| Crystal | Space group | Case | Method | Remark | Result |
|---|---|---|---|---|---|
| beta-Si3N4 | - | C(i) center, spin magnetic moments of 1 and 0 μB in charge states +3 and +2, respectively, metastable in charge state +2 | DD-r2SCAN + one-dimensional multiphonon theory with HSE06 coupling | the repulsion is overstated; such values missed their lab check badly, and real capture can be far faster | direct multiphonon hole capture cross-section at 300 K, charge state +2 5.7e-24 cm² |
| 4H-SiC | No. 186 | Va(C) center, C(k) site, total magnetization 1 μ_B (q = -1) and 0 μ_B (q = -2) | DD-r2SCAN + one-dimensional multiphonon theory with HSE06 coupling | one charge is never the lowest (negative U); this level is far from its measurements; depends on where the coupling is taken; such values missed their lab check badly, and real capture can be far faster | σ_n(T = 300 K) for direct multiphonon capture of an electron at a defect of charge -1 1.3e-18 cm² |
| monoclinic HfO2 | - | Os(Hf) center, spin state with total moment 2 μB for defect charge 0 and 1 μB for defect charge -1 | DD-r2SCAN + one-dimensional multiphonon theory with HSE06 coupling | the carrier changes its orbital on the way; such values missed their lab check badly, and real capture can be far faster | σ_n(T = 300 K) for direct multiphonon capture of an electron at a defect of charge 0 3e-22 cm² |
| sinoite (Si2N2O) | - | Va(O) center, spin state with total moment 0 μB for defect charge +2 and 1 μB for defect charge +1 | DD-r2SCAN + one-dimensional multiphonon theory with HSE06 coupling | one charge is never the lowest (negative U); the repulsion is overstated; such values missed their lab check badly, and real capture can be far faster | direct multiphonon hole capture cross-section at 300 K, charge state +1 8.2e-22 cm² |
| wurtzite AlN | P63mc | Si on Al's site, net spin 1 μB at charge 0 and 0 μB at charge -1 | r2SCAN + one-dimensional multiphonon theory with HSE06 coupling | one charge is never the lowest (negative U); such values missed their lab check badly, and real capture can be far faster | σ_n(T = 300 K) for direct multiphonon capture of an electron at a defect of charge 0 1.5e-20 cm² |
| wurtzite GaN | P63mc | Ru on Ga's site, net spin 0 μB at charge +1 and 1 μB at charge 0 | HSE06 + one-dimensional multiphonon theory | from an extrapolated curve; other routes probably dominate; such values missed their lab check badly, and real capture can be far faster | σ_n(T = 300 K) for direct multiphonon capture of an electron at a defect of charge +1 4.8e-16 cm²; σ_n(T = 150 K) for direct multiphonon capture of an electron at a defect of charge +1 9.7e-16 cm²; σ_n(T = 450 K) for direct multiphonon capture of an electron at a defect of charge +1 3.1e-16 cm²; electron capture coefficient C_n at 300 K by direct multiphonon capture, initial charge state +1 1.3e-08 cm³/s; E_σ for electron capture near 300 K, initial charge state q = +1 -0.03 eV |
| Si-I | - | Ge(i) center, spin magnetic moments of 1 and 0 μB in charge states +1 and 0, respectively, metastable in charge state 0 | DD-r2SCAN + one-dimensional multiphonon theory with HSE06 coupling | one charge is never the lowest (negative U); the carrier changes its orbital on the way; one vibration describes it poorly; from an extrapolated curve; near or past the s-wave limit, so it only shows fast capture; such values missed their lab check badly, and real capture can be far faster | σ_n(T = 300 K) for direct multiphonon capture of an electron at a defect of charge +1 3.2e-13 cm² |
| bixbyite In2O3 | Ia-3 | Mo on In's site, on the In site with 6 O neighbours at a mean 2.19 Å, net spin 1 μB at charge +2 and 2 μB at charge +1, in a metastable form at charge +2 | HSE06 + one-dimensional multiphonon theory | other routes probably dominate; such values missed their lab check badly, and real capture can be far faster | σ_n(T = 300 K) for direct multiphonon capture of an electron at a defect of charge +2 1.2e-15 cm²; σ_n(T = 150 K) for direct multiphonon capture of an electron at a defect of charge +2 1.9e-15 cm²; σ_n(T = 450 K) for direct multiphonon capture of an electron at a defect of charge +2 1e-15 cm²; electron capture coefficient C_n at 300 K by direct multiphonon capture, initial charge state +2 3e-08 cm³/s; E_σ for electron capture near 300 K, initial charge state q = +2 -0.01 eV |
| InGaZnO4 | P2/m | Os on Ga's site, with its cations ordered, net spin 2 μB at charge +3 and 1 μB at charge +2 | DD-r2SCAN + one-dimensional multiphonon theory with HSE06 coupling | the carrier changes its orbital on the way; other routes probably dominate; the repulsion is overstated; such values missed their lab check badly, and real capture can be far faster | direct multiphonon hole capture cross-section at 300 K, charge state +2 1.4e-23 cm² |
| zinc-blende Si0.5Ge0.5 | - | B(i) center, ordered alloy, total magnetic moment 0 μB for q = +1 and 1 μB for q = 0, metastable configuration for q = +1 | r2SCAN + one-dimensional multiphonon theory with HSE06 coupling | one charge is never the lowest (negative U); from an extrapolated curve; such values missed their lab check badly, and real capture can be far faster | direct multiphonon hole capture cross-section at 300 K, charge state 0 1.3e-15 cm² |
| monoclinic Ga2O3 | - | Te(O) center, O site, CN = 3 (Ga), d_avg = 1.91 Å, M = 1 μB (q = +1), 0 μB (q = 0) | HSE06 + one-dimensional multiphonon theory | one charge is never the lowest (negative U); the host also self-traps holes; from an extrapolated curve; such values missed their lab check badly, and real capture can be far faster | direct multiphonon hole capture cross-section at 300 K, charge state 0 8e-19 cm²; direct multiphonon hole capture cross-section at 150 K, charge state 0 1.8e-19 cm²; direct multiphonon hole capture cross-section at 450 K, charge state 0 3.4e-18 cm²; direct multiphonon rate coefficient for hole capture at T = 300 K into the defect with initial charge q = 0 4.8e-12 cm³/s; E_a(σ_p) near 300 K, q = 0 before capture 0.08 eV |
| α-quartz SiO2 | - | Cr(Si) center, spin state with total moment 1 μB for defect charge +1 and 2 μB for defect charge 0 | r2SCAN + one-dimensional multiphonon theory with HSE06 coupling | from an extrapolated curve; depends on where the coupling is taken; such values missed their lab check badly, and real capture can be far faster | direct multiphonon hole capture cross-section at 300 K, charge state 0 6.1e-16 cm² |
| α-Al2O3 | - | P(Al) center, spin state with total moment 0 μB for defect charge +2 and 1 μB for defect charge +1 | HISS + one-dimensional multiphonon theory with HSE06 coupling | one charge is never the lowest (negative U); from an extrapolated curve; near or past the s-wave limit, so it only shows fast capture; such values missed their lab check badly, and real capture can be far faster | σ_n(T = 300 K) for direct multiphonon capture of an electron at a defect of charge +2 1.9e-12 cm² |
| monoclinic ZrO2 | No. 14 | Cr(Zr) center, spin state with total moment 1 μB for defect charge +1 and 2 μB for defect charge 0 | r2SCAN + one-dimensional multiphonon theory with HSE06 coupling | the host also self-traps holes; from an extrapolated curve; such values missed their lab check badly, and real capture can be far faster | direct multiphonon hole capture cross-section at 300 K, charge state 0 4e-16 cm² |
| ordered Hf0.5Zr0.5O2 | No. 7 | Ga(Hf) center, spin magnetic moments of 2 and 1 μB in charge states +1 and 0, respectively, metastable in charge state +1 | DD-r2SCAN + one-dimensional multiphonon theory with HSE06 coupling | the same atoms are lower as another defect; the host also self-traps holes; from an extrapolated curve; near or past the s-wave limit, so it only shows fast capture; such values missed their lab check badly, and real capture can be far faster | direct multiphonon hole capture cross-section at 300 K, charge state 0 2.8e-14 cm² |